DFT results

Formula & Space group & System & Functional & Result \\
\hline
Hg$_{4}$Se$_{3}$S & P$\bar{4}$3m, #215 & (001) in-plane biaxial strain of +2.4%, no out-of-plane cell relaxation & DFT-PBEsol & energy relative to the unstrained cell 10.41 meV/atom; mean in-plane stress, positive in tension 2.388 GPa \\
trigonal lithium niobate & - & uniaxial strain ∥ [11$\bar{2}$0]: +2.4%, transverse dimensions constant & DFT-PBE & energy relative to the unstrained cell 3.338 meV/atom; uniaxial stress, positive in tension 3.925 GPa \\
monoclinic AgInCl₄ & C2/m, monoclinic & +1.5% (100) biaxial strain, out-of-plane dimension fixed & DFT (LDA) & energy relative to the unstrained cell 2.471 meV/atom; mean in-plane stress, positive in tension 1.090 GPa \\
α-quartz SiO2 & P3221 & +1.5% biaxial strain in the (11-20) plane, other dimensions held & DFT-PBEsol & energy relative to the unstrained cell 1.338 meV/atom; mean in-plane stress, positive in tension 1.333 GPa \\
YInGa4N6 & Cm & +3.6% biaxial strain in the (010) plane & GFN1-xTB (tight binding) & energy relative to the unstrained cell 15.57 meV/atom; mean in-plane stress, positive in tension 5.372 GPa \\
Al$_{3}$B$_{5}$N$_{8}$ & Cm, #8 & uniaxially strained by +1% along [100] & DFT-r2SCAN & energy relative to the unstrained cell 1.091 meV/atom; uniaxial stress, positive in tension 5.042 GPa \\
YGe3 & Cmcm & -2% biaxial strain in the (001) plane & PET-MAD-S 1.6 (machine-learned potential) & energy relative to the unstrained cell 8.276 meV/atom; mean in-plane stress, positive in tension -3.333 GPa \\
MnFePd$_{6}$ & P4/mmm, #123 & (001) in-plane biaxial strain of +1.5%, no out-of-plane cell relaxation & PET-OMat-S (machine-learned potential) & energy relative to the unstrained cell 6.512 meV/atom; mean in-plane stress, positive in tension 4.508 GPa \\
BiSb$_{3}$Te$_{6}$ & R3m, #160 & uniaxial strain ∥ [1$\bar{1}$00]: +1%, transverse dimensions constant & PBE+D3(BJ) & energy relative to the unstrained cell 0.771 meV/atom; uniaxial stress, positive in tension 0.771 GPa \\
Ga$_{3}$AlP$_{2}$As$_{2}$ & Amm2, #38 & uniaxially strained by -2.4% along [010] & PET-OMat-S+D3(BJ) (machine-learned potential) & energy relative to the unstrained cell 4.599 meV/atom; uniaxial stress, positive in tension -2.942 GPa \\
brookite (titanium dioxide) & - & (001) plane strained biaxially by +1.2% & rigid-ion Morse (force field) & energy relative to the unstrained cell 3.473 meV/atom; mean in-plane stress, positive in tension 4.348 GPa \\
spinel Lu$_{2}$MnS$_{4}$ & - & uniaxially strained by +1.5% along [110] & PET-OMat-S+D3(BJ) (machine-learned potential) & energy relative to the unstrained cell 1.046 meV/atom; uniaxial stress, positive in tension 0.901 GPa \\
rhombohedral antimony & R$\bar{3}$m, #166 & (0001) plane strained biaxially by -1% & PBE+D3(BJ) & energy relative to the unstrained cell 2.044 meV/atom; mean in-plane stress, positive in tension -0.999 GPa \\
Sn$_{2}$Ge$_{3}$SiN$_{8}$ & Cm, #8 & uniaxial strain ∥ [001]: +2.4%, transverse dimensions constant & PET-OMAD-S (machine-learned potential) & energy relative to the unstrained cell 7.745 meV/atom; uniaxial stress, positive in tension 9.431 GPa \\
Nb$_{4}$V$_{2}$C$_{3}$N$_{3}$ & P3m1, #156 & (11$\bar{2}$0) plane strained biaxially by +1% & PET-OMat-S (machine-learned potential) & energy relative to the unstrained cell 2.700 meV/atom; mean in-plane stress, positive in tension 4.011 GPa \\
NaLiTaNbO$_{6}$ & R3, #146 & (10$\bar{1}$0) in-plane biaxial strain of +2%, no out-of-plane cell relaxation & PET-OMAD-S (machine-learned potential) & energy relative to the unstrained cell 7.403 meV/atom; mean in-plane stress, positive in tension 4.806 GPa \\